First-principles data

| Compound | Symmetry | Case | Method | Remark | Minimum In-P bond length at the In core [Å] | max. In-P bond length, In core [Å] | d_In-In (In core) [Å] |
|---|---|---|---|---|---|---|---|
| indium phosphide | F-43m | 90° Shockley partial dislocation, Burgers vector 1/6⟨112⟩, line along ⟨110⟩, glide plane (111), core structure: glide set, with the double-period reconstruction, dipole array with cores 20 Å apart | r2SCAN | not checked against measurements | 2.50 | 2.69 | 2.79 |